With r2SCAN, we obtain for V_N near the HfO2/GaN(0001) interface (4.1 Å into the GaN from interface 1, the Ga face, (0001), of GaN against HfO2, total charge +2, reaction: H in the N vacancy → the vacancy + H on a nearby anion) (remark: one path at one site in one model; not checked against measurements) a forward barrier of 2.29 eV, a reverse barrier of 1.19 eV and a reaction energy (final less initial state) of 1.10 eV.

Calculations on Y on the Ca site in fluorite calcium fluoride (spin magnetic moments of 1 and 0 μB in charge states 0 and -1, respectively, metastable in charge state -1) with HISS (remark: one charge is never the lowest (negative U); one charge would lose its carrier to a band) yield a mass-weighted displacement ΔQ between the charge states (0/-1) of 2.54 amu^½ Å and a largest displacement of an atom between the charge states (0/-1) of 0.13 Å.